Formula, Case, Theory, Remark, Result
P in place of one Mo atom 4.6 Å below the Mo(100) surface, -, rev-vdW-DF2, -, height of P above the clean surface's top atoms -4.59 Å; displacement of P from the lattice site 0.01 Å; distance from P to the nearest Mo 2.67 Å; Bader charge of P -0.88 e; largest displacement of a host atom 0.06 Å
P in place of one Ti atom in the top plane of the Si/Ti-terminated C54-TiSi2(131) surface, indexed with a < b < c, rev-vdW-DF2, "metastable, as the impurity lies lower away from the site", height of P above the clean surface's top atoms -0.27 Å; displacement of P from the lattice site 0.64 Å; distance from P to the nearest Si 2.26 Å; distance from P to the nearest Ti 2.69 Å; Bader charge of P -0.99 e; largest displacement of a host atom 0.41 Å
P_Si defect 2.3 Å beneath the Mo/Si-terminated tetragonal MoSi₂(110) surface, -, rev-vdW-DF2, -, height of P above the clean surface's top atoms -2.26 Å; displacement of P from the lattice site 0.03 Å; distance from P to the nearest Mo 2.43 Å; distance from P to the nearest Si 2.61 Å; Bader charge of P -0.67 e; largest displacement of a host atom 0.07 Å